compound & space group & system & functional & remark & result & measured \\
\hline
Ge2N2O & Cmc21 & (110) face, thickness t = 19.7 Å & PBEsol & - & surface energy 1.4 J/m2 & - \\
ordered Mg0.2Cd0.2Zn0.6O & Cm & - & MACE-MPA-0 (machine-learned potential) & - & bulk modulus 113 GPa & - \\
Y2LaScSi4O14 & C2 & - & LDA & doubtful & hole mass (harmonic mean over directions) 2.442 m_e & - \\
ordered Mg0.8Zn0.2S & C2/m & (100) face, thickness t = 21.2 Å & PBE & - & surface energy 1.1 J/m2 & - \\
ordered Mg0.6Zn0.4O & C2/m & - & PBE & - & shortest distance between two atoms 2.115 Å & - \\
Ta3Sn & Pm-3n & - & PBE & - & density 14.57 g/cm³; mean distance to the nearest neighbour 2.740 Å; lattice constant a 5.323 Å; mean distance from Sn to its 12 nearest neighbours 2.976 Å & a = 5.277 Å (A15, low state of order) \\
Ga3NPAs & P3m1 & Te_P, 1 in every 4 substituted & LDA & - & lattice constant a 3.715 Å; lattice constant c 9.152 Å; mean distance from the doped site to its 4 nearest neighbours 2.585 Å; change in volume per atom 4.543 % & - \\
LiO4Cl & Cmcm & - & PBE & - & electron effective mass 0.84 m_e & - \\
ordered MoGe0.5Si1.5 & Amm2 & - & PBEsol & - & formation energy -0.5 eV/atom & - \\
TiSnS2Se2 & Cm & sheet, 2 layers & r2SCAN+D3(BJ) & doubtful & work function 6.0 eV & - \\
Mg2CdZn3O6 & C2 & - & B3LYP & - & theoretical band gap 3.1 eV & - \\
Cu5Al & P2/m & - & PBE & - & lattice constant a 4.404 Å; lattice constant b 2.667 Å; lattice constant c 6.306 Å; density 7.734 g/cm³; mean distance to the nearest neighbour 2.562 Å; β of the conventional cell 92.06 ° & - \\